DFT results

compound, system, method, remark, "coverage-induced shift of the proposed path's energy maximum (vs. clean surface, gas-phase reference) [eV]"
the reaction IrCl(CO)3* → IrCl(CO)2* + CO* on Si-terminated IrSi(011) (axes b < a < c) precovered with 7.6 I per nm², 1.57 nm² cell, RPBE//rev-vdW-DF2, no saddle was found on the path; it binds differently on the clean surface, 2.57